DFT results

Mn substituting for Sc at the Σ3 (112)[1-10] symmetric tilt grain boundary in L12 Al3Sc, substituting for Sc 0.9 Å from the boundary plane, one solute atom per 1.64 nm² / r²SCAN (remark: not checked against measurements) / segregation energy from a substitutional site in bulk Al3Sc (negative if bound) -0.29 eV
substitutional P on Sc sites at the Al3Sc(111)/O-terminated α-quartz SiO2(0001) coincidence interface, Γ = 1/0.87 atoms/nm², 3:4 interface supercell, twisted by 30°, SiO2 lattice strained 1.7% and 1.7% / RPBE (remark: not checked against measurements; an idealized interface, with no sites tried inside the SiO2; the partner has distorted; a lower structure may exist; the solute relaxes over 1 Å off that site) / segregation energy from a substitutional site in bulk Al3Sc (negative if bound) (most stable site) -2.96 eV
Cl at the Sc site in the (111)-oriented Al3Sc/TiN coincidence-lattice interface with Ti-terminated TiN, Γ = 1/0.87 atoms/nm², 1:4 interface supercell, twisted by 0°, TiN lattice strained -3.4% and -3.4% / r²SCAN (remark: not checked against measurements; an idealized interface, with no sites tried inside the TiN) / segregation energy from a substitutional site in bulk Al3Sc (negative if bound) (most stable site) -2.08 eV